DFT results

Fe3PtNi2 intermetallic in P4/mmm, (110) surface plane, 3.6 Å film by hybrid DFT (HSE06) (remark: doubtful: it includes the strain energy of another functional's geometry) → specific surface energy 2.0 J/m^2
Hf2IrCo2 in P4/mbm, (100) surface, 9.9 Å film by hybrid DFT (HSE06) (remark: doubtful: it includes the strain energy of another functional's geometry) → specific surface energy 0.7 J/m^2
Mg2Si (magnesium silicide) in P-62m, (10-10) surface plane, 12.2 Å film by r²SCAN+rVV10 (remark: doubtful: it includes the strain energy of another functional's geometry) → specific surface energy 1.0 J/m^2
Mg3Ru2PtSn3 in P-62m, (10-10) surface, 6.5 Å film by SevenNet-0 (machine-learned potential) → specific surface energy 0.9 J/m^2
Zr3N (zirconium nitride) in R-3c, (11-20) surface plane, 14.0 Å film by DFT (r2SCAN) → specific surface energy 2.3 J/m^2
Sc3Zr intermetallic in P-6m2, (11-20) surface plane, 6.5 Å film by PET-OMAD-S (machine-learned potential) → specific surface energy 1.4 J/m^2
V3Mo2 intermetallic in R-3m, (11-20) surface plane, 4.2 Å film by PET-MAD-S 1.6 (machine-learned potential) → specific surface energy 2.9 J/m^2
InAl4P5 (indium aluminum phosphide) in I-4, (100) surface plane, 17.5 Å film by PET-OMat-S (machine-learned potential) → specific surface energy 1.5 J/m^2
KNa2Sb (potassium sodium antimonide) in Fm-3m, (110) surface plane, 10.9 Å film by HISS (remark: doubtful: it includes the strain energy of another functional's geometry) → specific surface energy 0.4 J/m^2
Ba4Bi2O (barium bismuth oxide) in I4mm, (100) surface plane, 7.8 Å film by PBEsol+D3(BJ) (remark: doubtful: it includes the strain energy of another functional's geometry) → specific surface energy 0.9 J/m^2
Sr2MgSb2 in Cmc21, (100) surface, 7.1 Å film by SCAN+rVV10 (remark: doubtful: it includes the strain energy of another functional's geometry) → specific surface energy 0.9 J/m^2
LaPd2Ga intermetallic in R-3m, (11-20) surface plane, 6.6 Å film by hybrid DFT (HSE06) (remark: doubtful: it includes the strain energy of another functional's geometry) → specific surface energy 1.1 J/m^2
AgCuF3 (silver copper fluoride) in Pnma, (001) surface plane, 5.5 Å film by DFT-PBEsol → specific surface energy 0.2 J/m^2
HgZn2S3 (mercury zinc sulfide) in Cmc21, (010) surface plane, 10.2 Å film by DFT-PBEsol → specific surface energy 0.4 J/m^2
Ga2GeTe in I-42d, (110) surface, 8.4 Å film by r²SCAN+rVV10 (remark: doubtful: it includes the strain energy of another functional's geometry) → specific surface energy 0.7 J/m^2
CaBi2F8 in I4/mmm, (101) surface, 10.0 Å film by DFT-PBEsol → specific surface energy 0.3 J/m^2
Ti5In4Al intermetallic in P4/mmm, (101) surface plane, 8.7 Å film by DFT-PBEsol → specific surface energy 1.7 J/m^2
YNiF5 in C2/c, (100) surface, 8.1 Å film by PET-OMat-S (machine-learned potential) (remark: not the ground state) → specific surface energy 0.9 J/m^2
KLiCu2Cl4 in I222, (010) surface, 11.0 Å film by SevenNet-l3i5+D3(BJ) (machine-learned potential) → specific surface energy 0.2 J/m^2
ZrTi5 intermetallic in P-62m, (10-10) surface plane, 17.7 Å film by r²SCAN+rVV10 (remark: doubtful: it includes the strain energy of another functional's geometry) → specific surface energy 2.3 J/m^2
CsO4Br in I41/amd, (001) surface plane, 14.8 Å film by r²SCAN+D3(BJ) → specific surface energy 0.2 J/m^2
IrRhPd in P-3m1, (10-10) surface, 4.7 Å film by DFT (LDA) (remark: doubtful: it includes the strain energy of another functional's geometry) → specific surface energy 2.9 J/m^2
LaZn2GaAl intermetallic in Imm2, (100) surface plane, 10.5 Å film by r²SCAN+SOC → specific surface energy 1.3 J/m^2
Nb2O3 (niobium oxide) in R-3, (10-11) surface plane, 12.5 Å film by r²SCAN+D3(BJ)-ATM → specific surface energy 1.1 J/m^2
Pd5AuAl6 intermetallic in P2/m, (001) surface plane, 13.0 Å film by PET-OMAD-S (machine-learned potential) → specific surface energy 1.2 J/m^2
Sc3HfCu2 intermetallic in P4/mmm, (110) surface plane, 4.5 Å film by hybrid DFT (HSE06) (remark: doubtful: it includes the strain energy of another functional's geometry) → specific surface energy 1.3 J/m^2
SrRuGe3 (strontium ruthenium germanide) in P63/mmc, (11-20) surface plane, 9.2 Å film by HISS (remark: doubtful: it includes the strain energy of another functional's geometry) → specific surface energy 1.3 J/m^2
AlB2-type TiB2, (10-11) surface plane, 12.1 Å film by DFT (r2SCAN) → specific surface energy 3.2 J/m^2
AgInZrTe3 (silver indium zirconium telluride) in P21/m, (010) surface plane, 10.2 Å film by PET-OMat-S (machine-learned potential) → specific surface energy 0.3 J/m^2
PdZnF6 (palladium zinc fluoride) in R-3, (11-20) surface plane, 7.5 Å film by DFT (r2SCAN) → specific surface energy 0.8 J/m^2
Au4Ag3Al in P4/mmm, (110) surface, 4.2 Å film by EAM (force field) → specific surface energy 1.0 J/m^2
CdAs2 (cadmium arsenide) in Pna21, (110) surface plane, 9.9 Å film by mBEEF (remark: doubtful: it includes the strain energy of another functional's geometry) → specific surface energy 0.4 J/m^2